Calculated properties

According to HSE, Cr on Si's site in 4H-SiC (P63mc) (in its lowest form at each charge) (remark: not checked against measurements) has a change in formation energy at a hydrostatic volume change of -1.5% (charge -1, Fermi level at the valence band top) of 112 meV, a change in formation energy at a hydrostatic volume change of +1.5% (charge -1, Fermi level at the valence band top) of -110 meV, a change in formation energy at -2% biaxial strain in the (001) plane (charge -1, Fermi level at the valence band top) of 246 meV, a change in formation energy at +2% biaxial strain in the (001) plane (charge -1, Fermi level at the valence band top) of -453 meV, a change in formation energy at -1% strain under uniaxial stress along [100] in the most favourable orientation (charge -1, Fermi level at the valence band top) of -31 meV and a change in formation energy at +1% strain under uniaxial stress along [100] in the most favourable orientation (charge -1, Fermi level at the valence band top) of -140 meV.
According to HSE, a substitutional Cd dopant in diamond cubic silicon (Fd-3m, #227) (lowest-energy configuration for each charge state) has a change in formation energy at a hydrostatic volume change of -1.5% (charge -1, Fermi level at the valence band top) of 93 meV, a change in formation energy at a hydrostatic volume change of +1.5% (charge -1, Fermi level at the valence band top) of -93 meV, a change in formation energy at -2% biaxial strain in the (001) plane in the most favourable orientation (charge -1, Fermi level at the valence band top) of -27 meV, a change in formation energy at +2% biaxial strain in the (001) plane in the most favourable orientation (charge -1, Fermi level at the valence band top) of -413 meV, a change in formation energy at -1% strain under uniaxial stress along [110] in the most favourable orientation (charge -1, Fermi level at the valence band top) of -88 meV and a change in formation energy at +1% strain under uniaxial stress along [110] in the most favourable orientation (charge -1, Fermi level at the valence band top) of -104 meV.